Calculated properties

Cu<sub>2</sub>BeGeTe<sub>4</sub> (#82); AMSET without the carriers' screening of phonons (r2SCAN's bands fitted to HSE06's, with spin-orbit coupling); electron mobility at n = 10¹⁹ cm⁻³ and 300 K (AMSET) 315 cm2/V·s